Simulation summary

gaseous B(CH2Ph)Cl2, name: (benzyl)dichloroborane
functional: ωB97M-V//ωB97X-D3(BJ)
C(2p) character of the hole left by vertical ionisation: 92 %
√⟨r²⟩ of the orbital emptied upon vertical ionization: 2.0 angstrom

gaseous Hf(CH2SiMe3)Cl3, name: trichloro(trimethylsilylmethyl)hafnium
functional: ωB97M-V//ωB97X-D3(BJ)
C(2p) character of the hole left by vertical ionisation: 72 %
Hf(5d) character of the hole left by vertical ionisation: 10 %
Si(3p) character of the hole left by vertical ionisation: 5 %
√⟨r²⟩ of the orbital emptied upon vertical ionization: 2.0 angstrom

gaseous MgCl(OSiMe3), name: chloro(trimethylsiloxo)magnesium
functional: ωB97M-V//ωB97X-D3(BJ)
C(2p) character of the hole left by vertical ionisation: 50 %
O(2p) character of the hole left by vertical ionisation: 33 %
Si(3p) character of the hole left by vertical ionisation: 5 %
H(1s) character of the hole left by vertical ionisation: 5 %
√⟨r²⟩ of the orbital emptied upon vertical ionization: 1.9 angstrom

gaseous GeH3(OSiMe3), name: (trimethylsiloxy)germane
functional: ωB97M-V//ωB97X-D3(BJ)
C(2p) character of the hole left by vertical ionisation: 42 %
O(2p) character of the hole left by vertical ionisation: 36 %
H(1s) character of the hole left by vertical ionisation: 10 %
Si(3p) character of the hole left by vertical ionisation: 4 %
√⟨r²⟩ of the orbital emptied upon vertical ionization: 2.0 angstrom